Simulation summary

Task: estimate the transition-state theory on RPBE//r²SCAN+rVV10 result for the etch step (*O)3SiF + CF3(g) → (*O)2SiF• + *OCF3 (CF3• breaking the Si-O back bond, from the O side) on α-cristobalite SiO2(101) at a surface fluorine density of 4.9 nm⁻² (1.63 nm² surface cell) (remark: r2SCAN+rVV10 missed its lab check on barriers; semilocal DFT tends to lower or remove radicals' barriers).
Answer: base-10 logarithm of the forward rate per unoccupied site in s⁻¹, from the gas at 1 Torr, 25 °C -60.6, base-10 logarithm of the forward rate per unoccupied site in s⁻¹, from the gas at 1 Torr, 250 °C -34.1 and base-10 logarithm of the forward rate per unoccupied site in s⁻¹, from the gas at 1 Torr, 600 °C -19.7

Task: estimate the transition-state theory on rev-vdW-DF2//r²SCAN+rVV10 result for the reaction Si2H6(g) → SiH3* + SiH3* (dissociative adsorption; the two halves go to the two atoms of one dimer) at whichever two nearby dimer atoms give the lowest path (bare Si and bare Si) on bare Si(001)-(2×1) surface, biaxial strain +1.5% (2.44 nm² surface cell) (remark: r2SCAN+rVV10 missed its lab check on barriers; a lower path may exist).
Answer: log10 of the rate in s⁻¹ per unoccupied site for gas-phase reactant at 1 Torr crossing the barrier at 400 °C 0.9, log10 of the rate in s⁻¹ per unoccupied site for gas-phase reactant at 1 Torr crossing the barrier at 600 °C 1.2, log10 of the rate in s⁻¹ per unoccupied site for gas-phase reactant at 1 Torr crossing the barrier at 800 °C 1.4, log10 of the rate in s⁻¹ per unoccupied site for gas-phase reactant at 1 Torr crossing the barrier at 1000 °C 1.6, base-10 logarithm of the rate constant (s⁻¹) at 400 °C, with the adsorbed state as the initial state 8.4 and base-10 logarithm of the rate constant (s⁻¹) at 600 °C, with the adsorbed state as the initial state 9.4

Task: estimate the transition-state theory on ωB97M-V//r²SCAN+rVV10 result for the reaction N-W(NtBu)2(NMe2)* + NH3 → N-W(NtBu)2(NH2)* + HNMe2 (co-reactant's ligand exchange; following N-H* + W(NtBu)2(NMe2)2 → N-W(NtBu)2(NMe2)* + HNMe2; the grafted W is bonded to one NH of the surface) on β-Si3N4(0001) substrate with reactive-site densities of 6.0 NH2/nm² and 6.0 NH/nm² (1.50 nm² surface cell) (remark: r2SCAN+rVV10 missed its lab check on barriers).
Answer: log10 of the rate in s⁻¹ per unoccupied site for gas-phase reactant at 1 Torr crossing the barrier at 100 °C -10.0, log10 of the rate in s⁻¹ per unoccupied site for gas-phase reactant at 1 Torr crossing the barrier at 200 °C -7.7, log10 of the rate in s⁻¹ per unoccupied site for gas-phase reactant at 1 Torr crossing the barrier at 300 °C -6.1, log10 of the rate in s⁻¹ per unoccupied site for gas-phase reactant at 1 Torr crossing the barrier at 400 °C -5.0, base-10 logarithm of the rate constant (s⁻¹) at 100 °C, with the adsorbed state as the initial state -0.9 and base-10 logarithm of the rate constant (s⁻¹) at 200 °C, with the adsorbed state as the initial state 1.9

Task: estimate the transition-state theory on HSE06-D3(BJ)//r²SCAN+rVV10 with a ωB97M-V cluster correction result for the reaction SnCl4(g) + H* → SnCl3* + HCl(g) (exchange with a surface group; the two bonds swap partners) at a surface Ge atom on H-covered Ge(110) (1.36 nm² surface cell) (remark: not checked against measurements).
Answer: log10 of the rate in s⁻¹ per unoccupied site for gas-phase reactant at 1 Torr crossing the barrier at 300 °C -10.7, log10 of the rate in s⁻¹ per unoccupied site for gas-phase reactant at 1 Torr crossing the barrier at 400 °C -8.7, log10 of the rate in s⁻¹ per unoccupied site for gas-phase reactant at 1 Torr crossing the barrier at 500 °C -7.3, base-10 logarithm of the rate constant (s⁻¹) at 300 °C, with the adsorbed state as the initial state -3.0, base-10 logarithm of the rate constant (s⁻¹) at 400 °C, with the adsorbed state as the initial state -0.6 and base-10 logarithm of the rate constant (s⁻¹) at 500 °C, with the adsorbed state as the initial state 1.2

Q: What does transition-state theory on HSE06-D3(BJ)//r²SCAN+rVV10 give for the reaction AsH3(g) + H* → AsH2* + H2(g) (exchange with a surface group; the two bonds swap partners) at a surface Ge atom next to Si on Si(001)-(2×1)-H surface (2.36 nm² surface cell) (remark: not checked against measurements)?
A: The log10 of the rate in s⁻¹ per unoccupied site for gas-phase reactant at 1 Torr crossing the barrier at 400 °C is -9.6, the log10 of the rate in s⁻¹ per unoccupied site for gas-phase reactant at 1 Torr crossing the barrier at 600 °C is -6.6, the log10 of the rate in s⁻¹ per unoccupied site for gas-phase reactant at 1 Torr crossing the barrier at 800 °C is -4.7, the log10 of the rate in s⁻¹ per unoccupied site for gas-phase reactant at 1 Torr crossing the barrier at 1000 °C is -3.3, the base-10 logarithm of the rate constant (s⁻¹) at 400 °C, with the adsorbed state as the initial state is -1.9 and the base-10 logarithm of the rate constant (s⁻¹) at 600 °C, with the adsorbed state as the initial state is 1.4.

Q: What does transition-state theory on HSE06-D3(BJ)//r²SCAN+rVV10 give for the reaction N-AlMe2* + NH3 → N-AlMe(NH2)* + CH4 (co-reactant's ligand exchange; following N-H* + AlMe3 → N-AlMe2* + CH4; the grafted Al is bonded to one N and one NH2 of the surface) on AlN(10-10), with one NH2 on each top Al and one H on each top N (0.93 nm² cell) (remark: r2SCAN+rVV10 missed its lab check on barriers; a higher saddle may lie on the way)?
A: The log10 of the rate in s⁻¹ per unoccupied site for gas-phase reactant at 1 Torr crossing the barrier at 100 °C is -14.3, the log10 of the rate in s⁻¹ per unoccupied site for gas-phase reactant at 1 Torr crossing the barrier at 200 °C is -10.6, the log10 of the rate in s⁻¹ per unoccupied site for gas-phase reactant at 1 Torr crossing the barrier at 300 °C is -8.2, the log10 of the rate in s⁻¹ per unoccupied site for gas-phase reactant at 1 Torr crossing the barrier at 400 °C is -6.5, the base-10 logarithm of the rate constant (s⁻¹) at 100 °C, with the adsorbed state as the initial state is -8.8 and the base-10 logarithm of the rate constant (s⁻¹) at 200 °C, with the adsorbed state as the initial state is -4.2.